Simulation summary

[ωB97M-V/SMD//B3LYP-D4 with no outer waters] aqueous [RuO(HO2)(O2)(OH)(H2O)], trigonal bipyramidal, triplet, ligand bound by 2 O, protonated at O; ligand, in any protonation state: peroxide (remark: a ligand is largely a radical, so the oxidation state is only formal): partial charge on the most positive H atom from intrinsic atomic orbital analysis = 0.444 e, atomic spin population of ruthenium = 0.53